* anatase TiO2 with 1 Ti replaced by Mg plus 1 Mg interstitial per 8 f.u., lowest arrangement found, stress-free, space group P1, the ideal anatase cell's axes a ≤ b: PBEsol on r2SCAN+rVV10 geometries (remark: this method missed its lab check) optical permittivity along a 6.09, optical permittivity along b 5.79, optical permittivity along c 5.53
* Sc-doped anatase TiO2 with 2 Sc substituting for Ti and 1 oxygen vacancy per 12 formula units, lowest arrangement found, stress-free, space group P1, the ideal anatase cell's axes a ≤ b: PBEsol (remark: the same calculation in PBEsol on the r2SCAN+rVV10 structure missed its lab check) optical permittivity along a 5.95, optical permittivity along b 5.41, optical permittivity along c 5.48
* rutile TiO2/ZrO2 (100) superlattice, 2 and 2 cation planes in turn, stress-free, space group Pc, the ideal rutile cell's axes: PBEsol on r2SCAN+rVV10 geometries (remark: this method missed its lab check) optical permittivity along a 5.84, optical permittivity along b 5.93, optical permittivity along c 6.25
* rutile cell of 16 TiO2 formula units in which 1 Sc and 1 Ta occupy Ti sites, lowest arrangement found, stress-free, space group Fmm2, the ideal rutile cell's axes a ≤ b: PBEsol (remark: the same calculation in PBEsol on the r2SCAN+rVV10 structure missed its lab check) optical permittivity along a 6.97, optical permittivity along b 6.97, optical permittivity along c 8.14
* perovskite SrTiO3 with 2 La for Sr and 1 Sr vacancy in 4 formula units, lowest arrangement found, stress-free, space group Amm2, pseudocubic axes a ≤ b ≤ c: PBEsol on r2SCAN+rVV10 geometries (remark: this method missed its lab check) optical permittivity along a 6.41, optical permittivity along b 6.39, optical permittivity along c 6.32
* MgO:Be (rock salt, 4 Be_Mg in 16 f.u.), one quasi-random cell, (111) film at -2% biaxial strain, space group P1, pseudocubic axes a ≤ b ≤ c: LDA (remark: the same calculation in PBEsol on the r2SCAN+rVV10 structure missed its lab check; for one orientation of the dopants) optical permittivity along a 3.14, optical permittivity along b 3.13, optical permittivity along c 3.14
* rutile TiO2, (110) film strained 25% of the way to the lattice of MoO2, space group Imma, the ideal rutile cell's axes a ≤ b: PBEsol (remark: the same calculation in PBEsol on the r2SCAN+rVV10 structure missed its lab check) optical permittivity along a 7.04, optical permittivity along b 7.04, optical permittivity along c 8.69
* BaO in the B1 (NaCl) phase, stress-free, space group Fm-3m, pseudocubic axes a ≤ b ≤ c: PBEsol (remark: the same calculation in PBEsol on the r2SCAN+rVV10 structure missed its lab check) optical permittivity along a 4.28, optical permittivity along b 4.28, optical permittivity along c 4.28
* TiO2 with a rutile-type crystal structure, (101) film strained 50% of the way to the lattice of RuO2, space group P21/c, the ideal rutile cell's axes: PBEsol (remark: the same calculation in PBEsol on the r2SCAN+rVV10 structure missed its lab check) optical permittivity along a 7.46, optical permittivity along b 7.35, optical permittivity along c 8.81
* TiO2:Ga (rutile, 2 Ga_Ti + 1 V_O in 16 f.u.), lowest arrangement found, stress-free, space group Cm, the ideal rutile cell's axes a ≤ b: PBEsol on r2SCAN+rVV10 geometries (remark: this method missed its lab check) optical permittivity along a 6.46, optical permittivity along b 6.46, optical permittivity along c 7.83
* perovskite modification of SrTiO3, (111) film clamped to the lattice of CaRuO3, space group P-1, pseudocubic axes a ≤ b ≤ c: PBEsol on r2SCAN+rVV10 geometries (remark: this method missed its lab check) optical permittivity along a 6.29, optical permittivity along b 6.31, optical permittivity along c 6.28
* Ba-doped SrTiO3 perovskite (3 Ba replacing Sr per 4 f.u.), lowest arrangement found, (110) film clamped to the lattice of SrRuO3, space group Pmm2, pseudocubic axes a ≤ b: PBEsol on r2SCAN+rVV10 geometries (remark: this method missed its lab check; for one orientation of the dopants) optical permittivity along a 6.03, optical permittivity along b 6.03, optical permittivity along c 6.40
* Hf-doped CaTiO3 perovskite (1 Hf replacing Ti per 8 f.u.), stress-free, space group P1, pseudocubic axes a ≤ b ≤ c: PBEsol (remark: the same calculation in PBEsol on the r2SCAN+rVV10 structure missed its lab check) optical permittivity along a 5.86, optical permittivity along b 5.87, optical permittivity along c 5.82
* rutile TiO2 with 4 interstitial H and 1 Ti vacancy in 16 formula units, lowest arrangement found, stress-free, space group Cm, the ideal rutile cell's axes a ≤ b: PBEsol (remark: the same calculation in PBEsol on the r2SCAN+rVV10 structure missed its lab check) optical permittivity along a 6.68, optical permittivity along b 6.68, optical permittivity along c 7.99
* Al-doped anatase TiO2 with 2 Al substituting for Ti and 1 oxygen vacancy per 8 formula units, lowest arrangement found, (001) film at -2% biaxial strain, space group P1, the ideal anatase cell's axes a ≤ b: PBEsol on r2SCAN+rVV10 geometries (remark: this method missed its lab check; the anatase cell is partly reconstructed; functionals give different forms of the anatase cell) optical permittivity along a 6.00, optical permittivity along b 6.06, optical permittivity along c 5.86
* anatase TiO2 with 2 Sc for Ti and 2 interstitial H in 8 formula units, lowest arrangement found, stress-free, space group P-1, the ideal anatase cell's axes a ≤ b: LDA (remark: the same calculation in PBEsol on the r2SCAN+rVV10 structure missed its lab check) optical permittivity along a 6.27, optical permittivity along b 5.61, optical permittivity along c 5.23
* Ruddlesden-Popper Sr2TiO4, stress-free, space group I4/mmm, the ideal Ruddlesden-Popper cell's axes a ≤ b: LDA (remark: the same calculation in PBEsol on the r2SCAN+rVV10 structure missed its lab check) optical permittivity along a 5.15, optical permittivity along b 5.15, optical permittivity along c 4.85
* anatase TiO2 with 5 Sn for Ti in 8 formula units, one quasi-random cell, stress-free, space group P2, the ideal anatase cell's axes a ≤ b: LDA (remark: the same calculation in PBEsol on the r2SCAN+rVV10 structure missed its lab check) optical permittivity along a 4.76, optical permittivity along b 4.76, optical permittivity along c 4.79
* rock-salt ZnO, stress-free, space group Fm-3m, pseudocubic axes a ≤ b ≤ c: PBEsol (remark: the same calculation in PBEsol on the r2SCAN+rVV10 structure missed its lab check; the relaxation didn't fully converge; the gap is narrow, which makes responses unsure) optical permittivity along a 5.39, optical permittivity along b 5.39, optical permittivity along c 5.39
* rutile TiO2/GeO2 (001) superlattice, 1 and 3 cation planes in turn, stress-free, space group Cmmm, the ideal rutile cell's axes a ≤ b: PBEsol on r2SCAN+rVV10 geometries (remark: this method missed its lab check) optical permittivity along a 4.95, optical permittivity along b 4.95, optical permittivity along c 5.61
* rutile TiO2 supercell (8 formula units) containing 2 interstitial Li plus 2 In substituting for Ti, lowest arrangement found, stress-free, space group C2, the ideal rutile cell's axes a ≤ b: LDA (remark: the same calculation in PBEsol on the r2SCAN+rVV10 structure missed its lab check) optical permittivity along a 5.65, optical permittivity along b 5.76, optical permittivity along c 6.60
* yttrium- and antimony-doped TiO2 anatase (1 Y and 1 Sb in place of titanium in 8 formula units), lowest arrangement found, stress-free, space group P1, the ideal anatase cell's axes a ≤ b: PBEsol on r2SCAN+rVV10 geometries (remark: this method missed its lab check) optical permittivity along a 5.71, optical permittivity along b 5.80, optical permittivity along c 5.29
* TiO2 in the rutile structure with Si occupying 1 of the Ti sites in 16 formula units, stress-free, space group Fmm2, the ideal rutile cell's axes a ≤ b: PBEsol (remark: the same calculation in PBEsol on the r2SCAN+rVV10 structure missed its lab check) optical permittivity along a 6.95, optical permittivity along b 6.95, optical permittivity along c 8.38
* anatase polymorph of TiO2, stress-free, space group I41/amd, the ideal anatase cell's axes a ≤ b: LDA (remark: the same calculation in PBEsol on the r2SCAN+rVV10 structure missed its lab check) optical permittivity along a 6.90, optical permittivity along b 6.90, optical permittivity along c 6.28